{"compound": "orthorhombic TiPtSi2 (titanium platinum silicide)", "space_group": "Pmn2_1, orthorhombic", "system": "(100) slab, 8.1 Å slab", "method": "SevenNet-l3i5 (machine-learned potential)", "surface energy γ [J/m²]": 1.0}
{"compound": "rhombohedral LiOsO3 (lithium osmium oxide)", "space_group": "R-3c, rhombohedral", "system": "(11-20) slab, 7.6 Å slab", "method": "DFT-PBEsol", "surface energy γ [J/m²]": 1.4}
{"compound": "MnP-type WP", "space_group": "Pnma", "system": "(100) surface, 11.4 Å film", "method": "DFT (LDA)", "surface energy γ [J/m²]": 2.6}
{"compound": "(10-10)-oriented trigonal Sn3SSe2 surface", "space_group": "P-3m1, trigonal", "system": "10.8 Å slab", "method": "DFT (LDA)", "remark": "doubtful: it includes the strain energy of another functional's geometry", "surface energy γ [J/m²]": 0.5}
{"compound": "(110)-oriented orthorhombic TiSiO4 surface", "space_group": "Imm2, orthorhombic", "system": "4.9 Å slab", "method": "PET-OMAD-S+D3(BJ) (machine-learned potential)", "surface energy γ [J/m²]": 1.3}
{"compound": "(11-20)-oriented rhombohedral intermetallic PdAu surface", "space_group": "R-3m, rhombohedral", "system": "8.6 Å slab", "method": "CHGNet 0.3.0 (machine-learned potential)", "surface energy γ [J/m²]": 0.8}
{"compound": "(10-11)-oriented α-Al2O3 surface", "space_group": "R-3c, rhombohedral", "system": "4.0 Å slab", "method": "DFT-PBE", "surface energy γ [J/m²]": 1.9, "measured": "Al2O3 (R-3c): mean surface energy 1 J/m² (from equilibrium with liquid nickel, sessile drop)"}
{"compound": "tetragonal InAgTe2 (indium silver telluride)", "space_group": "P-42_1m, tetragonal", "system": "(100) slab, 7.3 Å slab", "method": "PET-OMAD-S (machine-learned potential)", "surface energy γ [J/m²]": 0.1}
{"compound": "(010)-oriented Co2Si-type Ni2Ge surface", "system": "7.7 Å slab", "method": "PET-OMat-S (machine-learned potential)", "surface energy γ [J/m²]": 1.6}
{"compound": "(100)-oriented tetragonal intermetallic NiZnAl4 surface", "space_group": "I422, tetragonal", "system": "15.1 Å slab", "method": "DFT (r2SCAN)", "surface energy γ [J/m²]": 1.2}
{"compound": "BN", "space_group": "F-43m", "system": "(110) surface, 10.2 Å film", "method": "rSCAN", "remark": "doubtful: it includes the strain energy of another functional's geometry", "surface energy γ [J/m²]": 3.0}
{"compound": "Sn3Ge3SeS2Te3", "space_group": "Cm", "system": "(010) surface, 12.4 Å film", "method": "PET-OMAD-S (machine-learned potential)", "surface energy γ [J/m²]": 0.3}